Calculated properties

When a Ga atom (bonded to 4 O; 2.29 Å from the defect) at an O vacancy (charge +2; the missing O was bonded to 2 Ga and 1 Zn; nearest metals Ga at 2.3 Å, Zn at 2.4 Å, Ga at 2.4 Å, Ga at 3.1 Å and In at 3.5 Å) in amorphous InGaZnO4 (a-InGaZnO4) is calculated with HSE06 on r2SCAN geometries (remark: such values missed their lab check; a learned potential made the glass; the sign means little, as η is near 1), the quadrupole coupling C_Q of ⁷¹Ga is -22.2 MHz. When a Ga atom (bonded to 6 O; 3.88 Å from the defect) at an O vacancy holding one H (charge -1; as H on metal; the missing O was bonded to 3 Ga; nearest metals Ga at 1.6 Å, Ga at 1.6 Å, Ga at 2.1 Å, Ga at 3.3 Å and Ga at 3.4 Å) in amorphous Ga2O3 (a-Ga2O3) is calculated with LAK on r2SCAN geometries (remark: such values missed their lab check; a learned potential made the glass; metals trap two of the electrons, and in HSE06 such forms are almost never as stable as charge +1), the quadrupole coupling C_Q of ⁷¹Ga is -12.8 MHz.